Calculated properties

crystal & symmetry & system & theory & net unpaired spin inside the atomic Voronoi polyhedron [electrons] & Ns↑ − Ns↓ in the atom's PAW sphere [electrons] & site-projected net spin of p character (PAW sphere) [electrons] & d contribution to the site's PAW-sphere spin magnetisation [electrons] \\
\hline
diamond cubic Si & Fd-3m & C on Si's site next to Zn on Si's site, charge -1, spin 1/2, about Cs symmetry, nucleus: Si with 4 Si at 2.36 to 2.38 Å, 2.37 Å from the atom with the most spin, mean of 2 alike & HSE & 0.049 & 0.003 & 0.017 & 0.003 \\